Simulation summary

According to r²SCAN-D4/SMD//B3LYP-D4, the aqueous cleavage of the Si-N bond of Si(NH2)2(OH)-N(SiH3)2 (a cluster model of silicon nitride) by H2F3⁻ (3 further explicit waters, etchant at 1 mol/L, associative path) (remark: this method missed its lab check; probably overstates the barrier, as another protonated group would leave first; ωB97M-V's Si-N barriers are far below those from measured etch rates) has a Gibbs energy barrier at 25 °C (largest rise from the reactants or any minimum reached first) of 74.7 kJ/mol and a log10 of the Eyring rate per bond in s⁻¹ (25 °C, 1 mol/L of etchant) of -0.3.
At the PBE0-D3(BJ)/SMD//B3LYP-D4 level, the oxidative attack of aqueous H2O2, together with HF, on the Si–Ge bond of the SiGe model cluster SiH3-GeH3 (single-step oxidation, alternative to the lowest path found, 3 added explicit waters, 1 M preassembled etchant) (remark: this method missed its lab check; ωB97M-V's barriers for Ge and SiGe are far above those from measured etch rates) shows a Gibbs energy barrier at 25 °C (largest rise from the reactants or any minimum reached first) of 119.3 kJ/mol.
According to LC-ωPBE-D3(BJ)/SMD//B3LYP-D4, the aqueous cleavage of the Ge-Ge bond of GeH3-GeH3 (a cluster model of germanium) by NH2O⁻ (3 additional explicit water molecules, 1 M etchant, direct pathway without adduct formation) (remark: this method missed its lab check; ωB97M-V's barriers for Ge and SiGe are far above those from measured etch rates) has a Gibbs energy barrier at 25 °C (largest rise from the reactants or any minimum reached first) of 126.6 kJ/mol and a log10 of the Eyring rate per bond in s⁻¹ (25 °C, 1 mol/L of etchant) of -9.4.
At the ωB97M-V/C-PCM//B3LYP-D4 level, the aqueous cleavage of the Si-Si bond of Si(OH)F-Si on an edge of a ten-atom cage cut from silicon and capped with H, as on a (100) face (a cluster model of silicon) by acid hydrolysis with H3O⁺ (microsolvated by 3 extra waters, 1 mol/L etchant, associative route) (remark: this method missed its lab check; probably too high, as the hydronium must stay beside the bond) shows a Gibbs energy barrier at 25 °C (largest rise from the reactants or any minimum reached first) of 143.2 kJ/mol and a log10 of the Eyring rate per bond in s⁻¹ (25 °C, 1 mol/L of etchant) of -12.3.